DFT results

## Ba₃CaF₄Cl₄ (I4mm, No. 107), neutral V_Cl defect (13-fold site), 24-atom simulation cell, with respect to the elemental phases
PET-OMat-S (machine-learned potential) results
E_f: 4.51 eV

## MgCdZr₂Ni₄In₂ (Amm2, No. 38)
PBEsol results
average volume per atom: 16.5 Å³/atom

## Ga₅P₂As₃ (Imm2, No. 44), (100) slab, 5.9-Å-thick slab
r2SCAN results
VBM depth below vacuum: 5.41 eV

## zinc-blende SnC (F-43m), N substituting for C, 1 in 16
PBEsol results
remark: doubtful
total spin magnetic moment of the cell: 0.128 μB
largest single-site spin moment (m_max): 0.010 μB

## ZrSnS₂Se₂ (Pm, No. 6), two-dimensional (2D) nanosheet, layer count 2
PBE+D3(BJ) results
mean nearest-neighbor separation: 2.590 angstrom
thickness between the outermost atoms: 9.201 angstrom
mean layer spacing: 5.971 angstrom

## LaYNb₂O₈ (C2, No. 5), Mo_Nb defect (site 2 of 2), 1-in-4 replacement
LDA results
remark: doubtful
largest single-site spin moment (m_max): 0.402 μB

## B1 scandium phosphide, (110) slab, 7.4-Å-thick slab
LDA results
remark: doubtful: it includes the strain energy of another functional's geometry
surface energy γ: 1.83 J/m^2

## MoReS4 (Cm), sheet, 1 layer
MS2 results
E_vac − EF: 4.64 eV